DFT results

Within the Bethe-Salpeter equation (on r2SCAN's bands), Sr7Y2O10 (R-3m) (gap: G0W0) is found to have a lowest singlet exciton binding energy from the Bethe–Salpeter equation of 0.581 eV.